1. RbCo3O6 (C2/m): HSE06 largest atomic moment 1.01 μB, magnetisation 0.00 T, lead of parallel spins over the best other order -22 meV per magnetic atom
2. Mg₈Sc₃ (R3̄m): r²SCAN+rVV10 (remark: the magnetic order is undecided) largest atomic moment 0.15 μB, magnetisation 0.00 T, size of the spin polarisation at Fermi level 0.00 %, lead of parallel spins over the best other order -3 meV per magnetic atom